DFT results

compound & space group & case & theory & result & observed \\
\hline
monoclinic Sc$_2$In$_2$P$_3$F$_3$ & C2, #5 & -1.5% uniaxial strain along [010] & DFT-HSE06 & computed minimum direct energy gap 1.348 eV; strain energy per atom 0.627 meV/atom; uniaxial tensile stress (negative in compression) -0.609 GPa & - \\
GdZn2SiGe & I4mm & - & DFT-PBEsol & cell volume per atom 18 Å³ per atom & - \\
cubic Al$_3$S$_4$ & Fd-3m, #227 & - & MACE-MPA-0 (machine-learned potential) & Debye temperature from elastic wave velocities 449.2 K & - \\
tetragonal zirconium oxide & - & - & HSEsol & computed energy gap 5.7 eV & band gap = 5.8 eV (tetragonal) \\